DFT (r2SCAN) predicts that Pu3CaK4O12 in Im-3m, #229 has a net spin moment of 0.3 μ_B/atom.

DFT (r2SCAN) predicts that Y2InPb3 in Cmmm has a ρλ along the worst axis of 19.1 ×10⁻¹⁶ Ω m².

DFT (r2SCAN) gives Sc6NiGe2 in P-62m a magnetic moment at the Ni site of 0.18 μ_B and a magnetic moment at the Ge site of -0.05 μ_B.

DFT (r2SCAN) predicts that SrMn2C2 in I4/mmm has an intraband plasma frequency of 3.41 eV, a √⟨v_F²⟩ of 4.84 ×10⁵ m/s, a ρλ of 20.7 ×10⁻¹⁶ Ω m², a minimum unscreened plasma frequency of 1.11 eV, a maximum plasma frequency of 4.10 eV and a figure of merit ρλ along the optimal transport axis of 14.4 ×10⁻¹⁶ Ω m².

DFT (r2SCAN) predicts that CuAuAl2O4 in P-6m2 has an electron effective mass m* of 0.79 m_0.

DFT (r2SCAN) predicts that Rh2Sr2P in C2/c, #15 has a mean Bader atomic volume of strontium of 19.4 Å3, a mean Bader atomic volume of rhodium of 24.8 Å3 and a mean Bader atomic volume of phosphorus of 21.7 Å3.

DFT (r2SCAN) gives ZnIr6Co in C2/m, #12 a ΔH_f of 0.0 eV atom⁻¹.

DFT (r2SCAN) predicts that Ni5HfSi in P4/mmm, #123 has a real part of the dielectric function at 633 nm of 1.1 and an imaginary part of the dielectric function at 633 nm of 36.